[rev-vdW-DF2] O3 on the clean (001) surface of tetragonal β-Mo2N-type W2N, molecular adsorption, coverage 0.68 nm⁻² (remark: the surface is metastable, as it has a lower form; at best metastable, as a reacted form is lower in r2SCAN+rVV10): shortest bond length between an O atom of the adsorbate and an W atom of the surface = 2.12 angstrom